DFT results

revPBE+D3(BJ) run on AlGaN2 (space group P3m1, no. 156), [0001] axis strained uniaxially by +3% finished: energy relative to the unstrained cell = 10.38 meV/atom, uniaxial stress, positive in tension = 10.43 GPa
SevenNet-0 (machine-learned potential) run on Co3Fe3S8 (space group R-3m, no. 166), (0001)-plane biaxial strain: -1.5% finished: energy relative to the unstrained cell = 2.214 meV/atom, mean in-plane stress, positive in tension = -1.598 GPa